## amorphous InGaZnO₄ cooled from the melt at 3 K/ps, hydroxyl's O at an O vacancy holding two H (charge +2)
r2SCAN ΔSCF results
remark: a learned potential made the glass; some sites include a lasting rearrangement of the glass
site-to-site variation (1σ) in the O 1s core-level shift across 8 sites: 0.45 eV